First-principles data

| crystal | space group | theory | remark | ω_max(Γ) [1/cm] |
|---|---|---|---|---|
| ordered In0.2Al0.8P0.6As0.4 | I-4m2, tetragonal | r2SCAN | without LO-TO splitting | 451 |